First-principles data

Calculations on CdIn15O24 (space group P2/c) with r2SCAN meta-GGA yield a B0 of 164 GPa.
Calculations on RbGaO2 (space group I-42d) with HSE06 hybrid DFT yield an average volume per atom of 16.4 Å3/atom.
With r2SCAN+D4, we obtain for Ni3CrMo2O12 (space group P-1) a largest atomic magnetic moment of 1.61 μ_B, a saturation magnetisation μ_0M_s of 0.00 T and an energy of the lowest non-ferromagnetic order relative to the ferromagnetic state of -11 meV per magnetic atom.
Calculations on Zn3V2O8 (space group R-3m) with r2SCAN meta-GGA yield an average volume per atom of 11.0 Å3/atom.